DFT results

amorphous InGaZnO4, O atom (bonded to 1 In, 2 Ga and 1 Zn; 3.96 Å from the defect) at interstitial H (charge -1; as H on metal; nearest metals Zn at 1.7 Å, Ga at 1.9 Å, In at 3.0 Å, In at 3.3 Å and Zn at 3.4 Å) / r2SCAN (remark: not checked against measurements; a learned potential made the glass; usually not the lowest form at this charge; without the cell's charged background, about 0.2 eV higher per unit of positive charge; with the core hole its sign may differ) / initial-state O 1s binding-energy shift (relative to its element's mean in the defect-free film) 0.04 eV / initial-state O 1s binding-energy shift (relative to the same atom without the defect) -0.50 eV